Simulation summary

At the harmonic transition-state theory on r2SCAN+rVV10//rev-vdW-DF2 level, the conversion of adsorbed CH3N(CH2)CH2 and adsorbed oxygen into adsorbed CH3N(CH)CH2 and adsorbed OH on Mo(110) (remark: the same calculation in rev-vdW-DF2 missed its lab check on barriers) shows a log10 of the forward rate constant in s⁻¹ (200 °C, per site at unit coverages) of -0.8, a log10 of the forward rate constant in s⁻¹ (300 °C, per site at unit coverages) of 1.6, a log10 of the forward rate constant in s⁻¹ (400 °C, per site at unit coverages) of 3.3 and a log10 of the backward rate constant in s⁻¹ (300 °C, per site at unit coverages) of 7.9.
According to harmonic transition-state theory on r2SCAN+rVV10//rev-vdW-DF2, the dissociation of adsorbed CH2C(C)CH2 into adsorbed CH2C(C)CH and H on Ru(0001) (remark: the same calculation in rev-vdW-DF2 missed its lab check on barriers) has a log10 of the forward rate constant in s⁻¹ (200 °C) of 7.7, a log10 of the forward rate constant in s⁻¹ (300 °C) of 8.7, a log10 of the forward rate constant in s⁻¹ (400 °C) of 9.4 and a log10 of the backward rate constant in s⁻¹ (300 °C, per site at unit coverages) of 8.0.